formula	symmetry	system	method	lattice thermal conductivity [W/mK]	phonon thermal conductivity of the isotopically pure crystal [W/mK]	κL at 100 nm grain size [W/mK]	thermal diffusivity of the lattice [mm²/s]	constant-volume heat capacity [MJ/(m³ K)]	heat-capacity-weighted anharmonic phonon linewidth as a percentage of frequency
TiAt2	P-3m1	at 300 K	r²SCAN+rVV10	3.0	3.0	2.3	2.7	1.12	1.0
Y₃AgGeS₇	P6₃	300 K	r2SCAN	1.4	1.4	1.2	0.78	1.81	2.6